Computed values

* 4H-carborundum (No. 186), Na at the C position, 4H polytype, hexagonal (h) C site, charge +3, Na relaxed off the site, like an interstitial beside a vacancy, no free-carrier scattering, 1e20 defects/cm³, averaged over directions: PBEsol (partly with r2SCAN force constants) + T-matrix and Boltzmann transport (remark: the same calculation in r2SCAN missed its lab check on dopants that give free carriers; the defect's scattering is probably a little low; from a small supercell, whose images affect the defect strongly; rough, as a distortion around the defect is nearly unstable) relative lowering of the 300 K lattice thermal conductivity 70 %, defect contribution to the thermal resistivity at 300 K 5.6 m K/kW
* BN (F-43m), F on N's site, neutral, 1e20 defects/cm³: r2SCAN + T-matrix and Boltzmann transport (remark: this method missed its lab check; rough, as a distortion around the defect is nearly unstable) relative lowering of the 300 K lattice thermal conductivity 60 %, defect contribution to the thermal resistivity at 300 K 1.8 m K/kW
* monoclinic HfO2 (P21/c), Y on Hf's site, charge -1, no free-carrier scattering, 1e20 defects/cm³, averaged over directions: r2SCAN + T-matrix and Boltzmann transport (remark: this method missed its lab check on dopants that give free carriers; the defect's scattering is probably a little low; the host's anharmonic force constants fit less well than usual) relative lowering of the 300 K lattice thermal conductivity 6.4 %, defect contribution to the thermal resistivity at 300 K 5.2 m K/kW
* elemental silicon, Ti interstitial, charge +1, 3 unpaired electrons, no free-carrier scattering, 1e20 defects/cm³: HSE06 (partly with r2SCAN force constants) + T-matrix and Boltzmann transport (remark: the same calculation in r2SCAN missed its lab check on dopants that give free carriers; leaves out scattering by the defect's spin or reorientation) relative lowering of the 300 K lattice thermal conductivity 41 %, defect contribution to the thermal resistivity at 300 K 4.0 m K/kW
* zincblende aluminum monophosphide (No. 216), Cu at the Al position, charge -2, no free-carrier scattering, 1e20 defects/cm³: PBEsol (partly with r2SCAN force constants) + T-matrix and Boltzmann transport (remark: the same calculation in r2SCAN missed its lab check on dopants that give free carriers; the defect's scattering is probably a little low) relative lowering of the 300 K lattice thermal conductivity 46 %, defect contribution to the thermal resistivity at 300 K 10 m K/kW
* wurtzite BeO (P63mc), Zn on Be's site, charge -2, no free-carrier scattering, 1e20 defects/cm³, averaged over directions: r2SCAN + T-matrix and Boltzmann transport (remark: this method missed its lab check on dopants that give free carriers; the defect's scattering is probably a little low) relative lowering of the 300 K lattice thermal conductivity 70 %, defect contribution to the thermal resistivity at 300 K 6.7 m K/kW
* beta-trisilicon tetranitride, vacant Si lattice site, charge -4, no free-carrier scattering, 1e20 defects/cm³, averaged over directions: HSE06 (partly with r2SCAN force constants) + T-matrix and Boltzmann transport (remark: the same calculation in r2SCAN missed its lab check on dopants that give free carriers; the defect's scattering is probably a little low; this method makes the pure crystal's conductivity far too high; a defect's relative effect may be much too large; a lower structure may have been missed; this charge state may not be the stable one) relative lowering of the 300 K lattice thermal conductivity 60 %
* rutile tin(IV) oxide (No. 136), B at the Sn position, charge -1, B relaxed off the site, like an interstitial beside a vacancy, no free-carrier scattering, 1e20 defects/cm³, averaged over directions: PBEsol (partly with r2SCAN force constants) + T-matrix and Boltzmann transport (remark: the same calculation in r2SCAN missed its lab check on dopants that give free carriers; the defect's scattering is probably a little low) relative lowering of the 300 K lattice thermal conductivity 41 %, defect contribution to the thermal resistivity at 300 K 18 m K/kW
* diamond (carbon), F substitutional, charge -1, 2 unpaired electrons, no free-carrier scattering, 1e20 defects/cm³: PBEsol (partly with r2SCAN force constants) + T-matrix and Boltzmann transport (remark: the same calculation in r2SCAN missed its lab check on dopants that give free carriers; leaves out scattering by the defect's spin or reorientation; from a small supercell, whose images affect the defect strongly) relative lowering of the 300 K lattice thermal conductivity 73 %, defect contribution to the thermal resistivity at 300 K 1.2 m K/kW
* alpha-gallium sesquioxide, Zn at the Ga position, charge -1, no free-carrier scattering, 1e20 defects/cm³, averaged over directions: r2SCAN + T-matrix and Boltzmann transport (remark: this method missed its lab check on dopants that give free carriers; the defect's scattering is probably a little low) relative lowering of the 300 K lattice thermal conductivity 2.7 %, defect contribution to the thermal resistivity at 300 K 1.7 m K/kW
* IGZO (No. 160), Y at the Zn position, ordered model, charge +1, no free-carrier scattering, 1e20 defects/cm³, averaged over directions: r2SCAN + T-matrix and Boltzmann transport (remark: this method missed its lab check on dopants that give free carriers; the defect's scattering is probably a little low; the real, disordered material conducts heat much less well; probably a little high, from the phonon mesh) relative lowering of the 300 K lattice thermal conductivity 18 %, defect contribution to the thermal resistivity at 300 K 9.0 m K/kW
* wurtzite AlN (P63mc), Ti on Al's site, charge +1, no free-carrier scattering, 1e20 defects/cm³, averaged over directions: PBEsol (partly with r2SCAN force constants) + T-matrix and Boltzmann transport (remark: the same calculation in r2SCAN missed its lab check on dopants that give free carriers; the defect's scattering is probably a little low) relative lowering of the 300 K lattice thermal conductivity 33 %, defect contribution to the thermal resistivity at 300 K 1.6 m K/kW
* bixbyite diindium trioxide (No. 206), Cl at the O position, charge +1, no free-carrier scattering, 1e20 defects/cm³: r2SCAN + T-matrix and Boltzmann transport (remark: this method missed its lab check on dopants that give free carriers; the defect's scattering is probably a little low) relative lowering of the 300 K lattice thermal conductivity 11 %, defect contribution to the thermal resistivity at 300 K 8.8 m K/kW
* zincblende GeSi, Er at the Si position, ordered model, charge -1, Er relaxed off the site, no free-carrier scattering, 1e20 defects/cm³: r2SCAN + T-matrix and Boltzmann transport (remark: this method missed its lab check on dopants that give free carriers; the real, disordered material conducts heat much less well; rough, as an atom is too loosely held to be harmonic) relative lowering of the 300 K lattice thermal conductivity 82 %, defect contribution to the thermal resistivity at 300 K 35 m K/kW
* α-aluminum(III) oxide, Ta at the Al position, charge +2, no free-carrier scattering, 1e20 defects/cm³, averaged over directions: PBEsol (partly with r2SCAN force constants) + T-matrix and Boltzmann transport (remark: the same calculation in r2SCAN missed its lab check on dopants that give free carriers; the defect's scattering is probably a little low; may not be converged in the phonon mesh) relative lowering of the 300 K lattice thermal conductivity 35 %, defect contribution to the thermal resistivity at 300 K 15 m K/kW
* zinc-blende InP (F-43m), F on P's site, neutral, F relaxed off the site, like an interstitial beside a vacancy, 1e20 defects/cm³: r2SCAN + T-matrix and Boltzmann transport (remark: this method missed its lab check; rough, as an atom is too loosely held to be harmonic) relative lowering of the 300 K lattice thermal conductivity 77 %, defect contribution to the thermal resistivity at 300 K 52 m K/kW